{"compound": "trigonal RhCo2(11-20) slab", "space_group": "P-3m1, trigonal", "system": "5.2 Å thick", "method": "PBE", "specific surface energy [J/m^2]": 2.20}
{"compound": "tetragonal ordered CdSi0.5Ge0.5As2", "space_group": "I-4, tetragonal", "system": "neutral V_Si, relative to the pure elements, supercell of 32 atoms", "method": "PBEsol+D3(BJ)", "remark": "doubtful: it includes the strain energy of another functional's geometry", "E_f [eV]": 2.88}
{"compound": "orthorhombic Au2Ag(0 1 0) slab", "space_group": "Immm, orthorhombic", "system": "6.1 Å thick", "method": "PBEsol", "specific surface energy [J/m^2]": 1.17}
{"compound": "cubic BAs", "space_group": "F-43m, cubic", "system": "neutral As_i, simulation box of 54 atoms", "method": "PBE+D3(BJ)", "calculated HOMO-LUMO gap [eV]": 0.000}
{"compound": "monoclinic AgAl3(0 1 0) slab", "space_group": "P2/c, monoclinic", "system": "11.5 Å thick", "method": "LDA", "N(E) within ~0.2 eV of E_F [states/eV per atom]": 0.381}
{"compound": "B2 AlRh", "space_group": "Pm-3m", "system": "neutral Al vacancy, 32-atom cell, Rh-rich", "method": "PET-OMat-S (machine-learned potential)", "E_f [eV]": 0.05}
{"compound": "white tin (Sn)", "system": "(1 0 0) surface plane, 8.9 Å thick", "method": "LDA", "remark": "doubtful: it includes the strain energy of another functional's geometry", "specific surface energy [J/m^2]": 0.56, "measured": "Sn (I41/amd): mean surface energy 0.685 J/m² (at the melting point)"}
{"compound": "tetragonal Sn2GeC", "space_group": "P-4m2, tetragonal", "method": "PBE", "N(E) within ~0.4 eV of E_F [states/eV per atom]": 0.217, "SnC–SnGe mixing energy (F-43m endmembers as reference) [meV atom⁻¹]": 240.5}
{"compound": "Si4Ge3Sn", "space_group": "P3m1", "system": "neutral Si-on-Sn antisite, 32-atom cell, from the pure elements", "method": "PET-OMat-S (machine-learned potential)", "E_f [eV]": -0.39}
{"compound": "rhombohedral ordered KTa0.5Nb0.5O3", "space_group": "R3m, rhombohedral", "method": "MACE-MPA-0 (machine-learned potential)", "enthalpy of formation [eV per atom]": -2.71}
{"compound": "rhombohedral Li5Sn2(0001) slab", "space_group": "R-3m, rhombohedral", "system": "13.2 Å thick", "method": "PBE", "N(E) within ~0.2 eV of E_F [states/eV per atom]": 0.505}
{"compound": "orthorhombic TaWN2(1 0 0) slab", "space_group": "Imm2, orthorhombic", "system": "8.8 Å thick", "method": "PBE", "N(E) within ~0.2 eV of E_F [states/eV per atom]": 0.364}